Relaxed structures from a DFT study of As on Ga's site at the As core of the perfect 60° dislocation in GaAs (F-43m)

They can include metastable forms and reference structures, such as a clean host or a free molecule. Learned potentials proposed many of the starting structures, and made any amorphous part.

The defect in the dipole's cell (As289Ga287, charge +1, net moment 1 μB), relaxed in r2SCAN:
576
Lattice="18.9511 -19.7375 -0.8986 22.6495 19.7375 0.508 0 0 16.0337" pbc="T T T"
As 24.823 -0.432 -0.228
As 23.019 -3.708 0.018
Ga 18.351 -2.89 0.012
Ga 25.325 -2.868 0.017
Ga 23.183 -6.171 0.145
As 16.123 -3.782 0.13
As 20.642 -16.859 0.21
Ga 23.017 -16.02 0.205
As 23.185 -13.555 0.235
Ga 25.546 -12.759 0.249
As 25.605 -10.27 0.23
Ga 20.928 -9.455 0.226
As 20.877 -6.994 0.171
As 27.958 -6.916 0.206
Ga 16.278 -6.223 0.239
As 30.339 -3.433 0.188
Ga 16.122 -16.037 0.269
As 16.275 -13.583 0.329
Ga 18.578 -12.745 0.268
As 18.625 -10.29 0.272
Ga 27.95 -9.434 0.267
Ga 30.301 -5.989 0.271
Ga 14.069 -9.489 0.39
As 14.015 -7.065 0.399
Ga 11.687 -3.008 0.435
As 11.203 -0.576 0.385
As 11.784 -10.291 0.514
Ga 32.88 -2.737 0.493
Ga 9.488 -6.348 0.627
As 7.175 -7.035 0.727
As 40.431 -0.437 0.664
As 33.504 -0.316 0.736
Ga 35.916 0.445 0.693
As 9.496 -3.953 0.753
As 36.46 2.868 0.838
Ga 5.181 -2.86 0.871
Ga 1.2 0.442 1.048
Ga 32.137 3.97 1.007
Ga 34.443 7.04 0.962
As 5.732 -0.441 1.061
Ga 8.15 0.336 1.057
As 8.803 2.752 1.13
As 29.901 3.111 1.143
As 32.13 6.359 1.06
As 11.309 6.005 1.235
Ga 27.564 7.08 1.239
Ga 29.821 10.29 1.165
Ga 11.318 3.454 1.259
Ga 13.648 6.926 1.322
As 13.655 9.446 1.271
As 27.528 9.502 1.257
Ga 16.002 10.272 1.346
Ga 22.974 10.28 1.349
Ga 25.336 13.588 1.339
Ga 25.445 3.746 1.41
As 18.4 6.146 1.403
As 25.315 6.191 1.351
Ga 20.709 6.979 1.4
As 20.669 9.441 1.374
As 23.031 12.737 1.379
As 16.065 12.759 1.352
Ga 18.427 13.556 1.395
As 25.513 16.041 1.417
As 16.237 2.82 1.451
As 23.209 2.862 1.502
Ga 18.548 3.681 1.483
As 18.625 16.02 1.457
Ga 21 16.863 1.465
As 14.536 -0.671 1.705
Ga 16.715 0.381 1.685
Ga 23.621 0.423 1.732
As 21.364 -0.442 1.752
As 28.273 -0.356 1.774
As 19.53 -3.722 2.038
Ga 21.804 -2.881 1.994
As 26.606 -3.654 2.065
Ga 28.951 -2.768 2.121
Ga 30.269 0.905 2.067
Ga 19.533 -16.023 2.222
Ga 22.035 -12.732 2.241
As 22.092 -10.267 2.232
Ga 24.421 -9.45 2.225
As 17.429 -7.028 2.246
As 24.39 -6.975 2.165
Ga 19.705 -6.179 2.169
Ga 26.717 -6.133 2.186
Ga 14.997 -3.055 2.17
As 17.199 -16.884 2.259
As 19.708 -13.565 2.265
Ga 15.18 -12.733 2.348
As 29.116 -10.315 2.287
Ga 17.486 -9.472 2.284
As 31.477 -6.885 2.305
As 15.2 -10.299 2.38
Ga 12.869 -6.286 2.422
As 12.767 -3.871 2.418
Ga 10.636 -9.527 2.54
Ga 33.856 -6.121 2.452
As 34.017 -3.637 2.504
As 10.611 -7.127 2.603
Ga 36.455 -2.862 2.568
As 36.973 -0.432 2.686
Ga 39.355 0.42 2.677
Ga 6.076 -6.209 2.755
Ga 8.46 -3.094 2.801
Ga 32.572 0.731 2.784
As 6.161 -3.777 2.855
Ga 35.462 3.788 2.862
As 35.538 6.21 2.945
As 2.286 -0.415 3.04
As 33.17 3.087 2.98
As 9.056 -0.728 3.091
Ga 4.667 0.438 3.069
As 5.2 2.868 3.103
Ga 7.639 3.63 3.136
Ga 30.994 7.115 3.088
As 30.963 9.516 3.147
Ga 28.759 3.905 3.164
As 7.754 6.118 3.156
As 28.716 6.312 3.226
Ga 10.133 6.894 3.224
As 12.667 2.702 3.282
As 14.876 6.122 3.347
As 24.113 9.456 3.346
Ga 12.486 10.322 3.254
Ga 26.395 10.306 3.277
As 26.428 12.742 3.327
As 26.595 2.915 3.421
Ga 14.988 3.638 3.414
As 21.881 6.159 3.41
Ga 17.206 6.967 3.394
Ga 24.161 7.007 3.359
As 17.18 9.443 3.358
Ga 19.51 10.264 3.378
As 19.575 12.729 3.396
Ga 21.905 13.564 3.393
Ga 24.44 16.89 3.437
Ga 13.14 0.24 3.464
As 19.76 2.854 3.516
Ga 22.036 3.704 3.489
As 22.104 16.023 3.458
As 17.913 -0.455 3.739
Ga 20.171 0.41 3.721
Ga 27.043 0.499 3.725
As 24.822 -0.431 3.781
As 23.02 -3.707 4.028
Ga 18.361 -2.89 4.027
Ga 25.325 -2.867 4.025
As 20.643 -16.859 4.217
Ga 23.018 -16.023 4.212
As 23.186 -13.556 4.243
As 25.605 -10.27 4.237
Ga 20.927 -9.454 4.235
As 20.877 -6.993 4.181
As 27.958 -6.916 4.213
Ga 23.183 -6.17 4.154
As 16.147 -3.81 4.178
As 30.339 -3.432 4.197
Ga 16.121 -16.037 4.277
As 16.274 -13.584 4.337
Ga 25.547 -12.76 4.255
Ga 18.578 -12.745 4.278
As 18.625 -10.29 4.285
Ga 27.95 -9.434 4.273
Ga 16.287 -6.243 4.269
Ga 30.301 -5.988 4.278
Ga 14.068 -9.49 4.401
As 14.016 -7.067 4.41
Ga 11.652 -3.036 4.437
As 11.139 -0.662 4.404
As 11.783 -10.291 4.522
Ga 32.88 -2.737 4.501
Ga 9.473 -6.375 4.636
As 7.161 -7.051 4.736
As 40.435 -0.437 4.669
As 33.503 -0.316 4.745
Ga 35.915 0.445 4.701
As 9.473 -3.991 4.758
As 36.46 2.868 4.846
Ga 5.172 -2.857 4.885
Ga 32.137 3.97 5.016
Ga 34.442 7.041 4.97
As 5.719 -0.44 5.078
Ga 8.137 0.342 5.074
Ga 1.207 0.441 5.051
As 8.819 2.751 5.137
As 32.129 6.359 5.069
As 29.901 3.111 5.151
As 11.313 6.004 5.244
Ga 27.561 7.075 5.248
Ga 29.813 10.278 5.174
Ga 11.35 3.454 5.252
Ga 13.649 6.928 5.327
As 13.657 9.447 5.278
As 27.521 9.495 5.266
Ga 25.334 13.588 5.348
Ga 25.443 3.744 5.419
As 18.404 6.153 5.412
As 25.312 6.188 5.36
Ga 20.712 6.983 5.409
As 20.67 9.444 5.382
Ga 16.003 10.273 5.354
Ga 22.975 10.281 5.358
As 23.03 12.738 5.387
As 16.066 12.761 5.36
Ga 18.427 13.557 5.403
As 25.507 16.041 5.427
As 16.25 2.835 5.463
As 23.207 2.861 5.51
Ga 18.555 3.689 5.495
As 18.626 16.021 5.465
Ga 21.002 16.864 5.472
As 14.457 -0.553 5.569
Ga 16.681 0.39 5.684
Ga 23.623 0.424 5.744
As 21.368 -0.442 5.768
As 28.272 -0.356 5.783
Ga 21.807 -2.881 6.007
As 19.534 -3.72 6.055
As 26.606 -3.653 6.073
Ga 14.937 -2.941 6.117
Ga 28.951 -2.768 6.13
Ga 30.268 0.905 6.076
Ga 19.532 -16.023 6.229
Ga 22.034 -12.732 6.248
As 22.091 -10.267 6.241
Ga 24.42 -9.448 6.231
As 24.389 -6.973 6.173
Ga 19.706 -6.176 6.181
Ga 26.716 -6.132 6.193
As 17.199 -16.884 6.267
As 19.707 -13.565 6.274
As 29.116 -10.311 6.293
Ga 17.489 -9.477 6.301
As 17.435 -7.034 6.271
As 31.478 -6.883 6.313
Ga 15.18 -12.734 6.357
As 15.2 -10.3 6.39
Ga 12.873 -6.276 6.431
As 12.754 -3.861 6.421
Ga 33.857 -6.12 6.46
As 34.019 -3.636 6.512
Ga 10.638 -9.525 6.55
As 10.614 -7.126 6.611
Ga 36.457 -2.862 6.576
As 36.974 -0.432 6.693
Ga 39.358 0.42 6.683
Ga 6.074 -6.209 6.763
Ga 8.463 -3.094 6.803
Ga 32.572 0.731 6.793
As 6.162 -3.776 6.863
Ga 35.462 3.788 6.871
As 33.17 3.087 6.988
As 35.538 6.21 6.953
As 9.054 -0.725 7.101
As 2.277 -0.415 7.051
Ga 4.652 0.438 7.079
As 5.2 2.866 7.11
Ga 7.642 3.628 7.135
Ga 30.995 7.114 7.097
Ga 28.759 3.904 7.173
As 7.755 6.118 7.162
As 28.716 6.311 7.235
Ga 10.132 6.9 7.225
As 30.964 9.516 7.155
As 12.662 2.712 7.294
Ga 12.487 10.324 7.261
Ga 26.394 10.305 7.286
As 26.426 12.741 7.336
Ga 13.143 0.244 7.437
As 26.595 2.914 7.429
Ga 14.983 3.644 7.419
As 14.876 6.127 7.355
As 21.881 6.161 7.418
Ga 17.206 6.97 7.401
Ga 24.161 7.007 7.368
As 17.18 9.446 7.367
As 24.113 9.456 7.355
Ga 19.51 10.265 7.386
As 19.574 12.73 7.405
Ga 21.903 13.564 7.401
Ga 24.435 16.889 7.447
As 19.763 2.859 7.526
Ga 22.038 3.705 7.499
As 22.101 16.022 7.467
As 17.898 -0.445 7.738
Ga 20.159 0.414 7.727
Ga 27.043 0.499 7.736
As 24.822 -0.432 7.793
As 23.021 -3.707 8.041
Ga 18.342 -2.879 8.03
Ga 25.326 -2.867 8.036
As 16.107 -3.753 8.138
As 20.641 -16.861 8.224
Ga 23.014 -16.021 8.214
As 23.185 -13.555 8.249
As 25.605 -10.268 8.243
Ga 20.928 -9.454 8.245
As 20.878 -6.992 8.193
As 27.958 -6.912 8.219
Ga 23.184 -6.171 8.165
As 30.34 -3.431 8.205
Ga 16.122 -16.037 8.286
As 16.274 -13.583 8.347
Ga 25.545 -12.757 8.258
Ga 18.578 -12.746 8.289
As 18.626 -10.291 8.3
Ga 27.949 -9.428 8.276
Ga 16.27 -6.198 8.261
Ga 30.302 -5.987 8.286
Ga 14.07 -9.487 8.409
As 14.015 -7.064 8.417
Ga 11.646 -3.02 8.439
As 11.143 -0.644 8.404
As 11.785 -10.29 8.531
Ga 32.881 -2.736 8.51
Ga 9.474 -6.371 8.641
As 7.162 -7.05 8.743
As 40.431 -0.437 8.679
Ga 35.917 0.445 8.709
As 9.473 -3.987 8.764
As 33.505 -0.316 8.753
Ga 5.17 -2.858 8.891
As 36.46 2.869 8.855
Ga 32.137 3.97 9.024
Ga 34.443 7.041 8.979
As 5.711 -0.44 9.087
Ga 8.129 0.338 9.078
Ga 1.2 0.441 9.061
As 8.811 2.752 9.144
As 32.13 6.359 9.077
As 29.901 3.111 9.16
Ga 11.335 3.475 9.241
As 11.307 6.019 9.249
Ga 29.814 10.279 9.182
Ga 13.647 6.931 9.332
Ga 27.561 7.075 9.257
As 13.657 9.45 9.286
As 27.522 9.495 9.274
Ga 25.443 3.743 9.428
As 18.404 6.155 9.42
As 25.312 6.188 9.369
Ga 20.712 6.984 9.418
As 20.67 9.444 9.391
Ga 16.003 10.274 9.362
Ga 22.974 10.281 9.367
As 23.029 12.737 9.396
As 16.066 12.762 9.369
Ga 18.428 13.557 9.412
Ga 25.332 13.587 9.357
As 25.505 16.04 9.436
As 16.247 2.841 9.469
As 23.207 2.861 9.519
Ga 18.553 3.691 9.503
As 18.626 16.021 9.474
Ga 21.001 16.863 9.482
As 14.444 -0.539 9.58
Ga 16.673 0.398 9.689
As 21.357 -0.439 9.775
As 28.274 -0.356 9.791
Ga 23.616 0.423 9.753
Ga 21.797 -2.879 10.013
As 19.52 -3.715 10.056
As 26.608 -3.654 10.083
Ga 14.934 -2.925 10.119
Ga 28.953 -2.768 10.138
Ga 30.27 0.905 10.084
Ga 19.535 -16.025 10.239
As 22.094 -10.268 10.249
Ga 24.422 -9.45 10.24
As 24.392 -6.975 10.182
Ga 19.7 -6.171 10.188
Ga 26.718 -6.133 10.203
As 17.2 -16.884 10.276
As 19.71 -13.568 10.283
Ga 22.036 -12.733 10.256
As 29.113 -10.3 10.299
Ga 17.481 -9.458 10.305
As 17.42 -7.007 10.267
As 31.478 -6.881 10.321
Ga 15.18 -12.73 10.366
As 15.199 -10.294 10.4
Ga 12.872 -6.273 10.436
As 12.756 -3.859 10.417
Ga 33.857 -6.119 10.468
As 34.018 -3.635 10.521
Ga 10.639 -9.525 10.558
As 10.615 -7.125 10.617
Ga 36.456 -2.862 10.585
As 36.974 -0.432 10.702
Ga 39.357 0.42 10.693
Ga 6.073 -6.211 10.771
Ga 8.456 -3.099 10.808
Ga 32.573 0.732 10.801
As 6.157 -3.778 10.871
Ga 35.462 3.79 10.88
As 33.171 3.088 10.997
As 35.539 6.212 10.962
As 9.036 -0.728 11.111
As 2.272 -0.415 11.061
Ga 4.645 0.441 11.084
As 5.19 2.869 11.115
Ga 7.624 3.638 11.129
Ga 30.995 7.115 11.105
Ga 28.76 3.905 11.182
As 7.75 6.125 11.167
As 28.717 6.312 11.243
Ga 10.123 6.918 11.224
As 30.964 9.517 11.163
As 12.64 2.748 11.286
Ga 12.486 10.327 11.268
Ga 26.394 10.304 11.294
As 26.426 12.74 11.344
Ga 13.06 0.289 11.379
As 26.596 2.915 11.438
Ga 14.981 3.647 11.424
As 14.874 6.129 11.362
As 21.881 6.159 11.427
Ga 17.206 6.97 11.41
Ga 24.16 7.007 11.377
As 17.179 9.445 11.375
As 24.112 9.455 11.363
Ga 19.51 10.264 11.395
As 19.574 12.729 11.414
Ga 21.904 13.564 11.411
As 19.761 2.858 11.534
Ga 22.038 3.704 11.507
As 22.102 16.022 11.477
Ga 24.437 16.888 11.456
As 17.884 -0.446 11.745
Ga 20.152 0.414 11.739
Ga 27.043 0.499 11.742
As 24.823 -0.432 11.798
As 23.019 -3.708 12.043
Ga 18.339 -2.879 12.039
Ga 25.324 -2.868 12.042
As 20.642 -16.861 12.235
Ga 23.016 -16.021 12.227
As 20.877 -6.993 12.196
As 27.959 -6.915 12.231
Ga 23.183 -6.171 12.171
As 16.095 -3.735 12.152
As 30.34 -3.432 12.214
Ga 16.123 -16.038 12.294
As 23.185 -13.556 12.26
Ga 25.546 -12.758 12.269
Ga 18.579 -12.744 12.293
As 18.625 -10.289 12.298
As 25.605 -10.27 12.254
Ga 20.928 -9.454 12.251
Ga 27.95 -9.432 12.291
Ga 16.265 -6.188 12.273
Ga 30.302 -5.988 12.296
As 16.275 -13.583 12.354
Ga 14.069 -9.48 12.42
As 14.01 -7.053 12.429
Ga 11.65 -3.021 12.428
As 11.122 -0.648 12.409
As 11.785 -10.286 12.541
Ga 32.881 -2.737 12.519
Ga 9.477 -6.375 12.648
As 40.431 -0.437 12.689
Ga 35.916 0.445 12.718
As 7.165 -7.049 12.75
As 9.481 -3.989 12.764
As 33.505 -0.316 12.761
Ga 5.174 -2.859 12.902
As 36.461 2.868 12.863
Ga 32.138 3.972 13.033
Ga 34.444 7.044 12.988
As 5.699 -0.437 13.097
Ga 8.105 0.346 13.074
Ga 1.201 0.441 13.073
As 8.779 2.76 13.141
As 32.131 6.361 13.086
As 29.902 3.112 13.168
Ga 11.267 3.504 13.203
As 11.297 6.039 13.249
Ga 29.815 10.28 13.19
Ga 13.646 6.934 13.338
Ga 27.562 7.076 13.265
As 13.655 9.452 13.294
As 27.523 9.496 13.282
Ga 25.444 3.744 13.436
As 18.401 6.15 13.428
As 25.313 6.188 13.377
Ga 20.71 6.981 13.426
As 20.669 9.442 13.4
Ga 16.003 10.274 13.37
Ga 22.975 10.28 13.376
As 23.03 12.737 13.405
As 16.065 12.761 13.378
Ga 18.427 13.557 13.421
Ga 25.334 13.587 13.366
As 25.508 16.04 13.447
As 16.242 2.831 13.475
As 23.208 2.86 13.527
Ga 18.553 3.685 13.513
As 18.625 16.021 13.483
Ga 21 16.863 13.491
As 14.41 -0.557 13.559
Ga 16.668 0.387 13.708
As 21.364 -0.442 13.778
As 28.274 -0.356 13.799
Ga 23.62 0.423 13.758
Ga 21.801 -2.882 14.018
As 19.526 -3.72 14.06
As 26.606 -3.654 14.09
Ga 28.952 -2.768 14.146
Ga 30.269 0.906 14.091
Ga 19.534 -16.023 14.247
Ga 24.422 -9.45 14.25
As 24.39 -6.975 14.19
Ga 19.704 -6.176 14.193
Ga 26.717 -6.133 14.212
Ga 14.934 -2.952 14.167
As 17.2 -16.884 14.285
As 19.708 -13.565 14.289
Ga 22.036 -12.732 14.265
As 22.093 -10.267 14.257
As 29.115 -10.311 14.314
Ga 17.486 -9.468 14.307
As 17.427 -7.022 14.264
As 31.477 -6.884 14.331
Ga 15.181 -12.733 14.373
As 15.2 -10.298 14.405
As 12.74 -3.846 14.429
Ga 12.868 -6.269 14.452
Ga 33.856 -6.121 14.477
As 34.018 -3.636 14.529
Ga 10.639 -9.521 14.569
As 10.612 -7.12 14.629
Ga 36.455 -2.862 14.594
As 36.973 -0.432 14.711
Ga 39.356 0.42 14.702
Ga 6.085 -6.2 14.779
Ga 8.494 -3.081 14.809
Ga 32.572 0.731 14.809
As 6.186 -3.764 14.877
Ga 35.462 3.789 14.887
As 33.171 3.087 15.005
As 35.539 6.211 14.97
As 9.096 -0.697 15.095
As 2.275 -0.415 15.073
Ga 4.648 0.442 15.101
As 5.195 2.87 15.129
Ga 30.996 7.117 15.114
As 12.601 2.807 15.248
Ga 7.632 3.635 15.155
Ga 28.76 3.906 15.19
As 7.751 6.122 15.181
Ga 10.126 6.902 15.247
As 30.965 9.519 15.172
As 28.717 6.313 15.252
Ga 12.486 10.323 15.28
Ga 26.398 10.309 15.303
As 26.596 2.915 15.446
Ga 14.993 3.647 15.431
As 14.868 6.128 15.37
As 21.882 6.16 15.435
Ga 17.205 6.965 15.419
Ga 24.162 7.009 15.385
As 17.177 9.442 15.384
As 24.116 9.458 15.372
Ga 19.509 10.262 15.404
As 19.573 12.728 15.422
As 26.435 12.747 15.352
Ga 21.903 13.563 15.419
As 19.763 2.855 15.542
Ga 22.039 3.705 15.515
As 22.101 16.021 15.485
Ga 24.436 16.888 15.465
As 13.3 0.355 15.573
As 17.901 -0.455 15.749
Ga 20.163 0.411 15.739
Ga 27.044 0.5 15.75
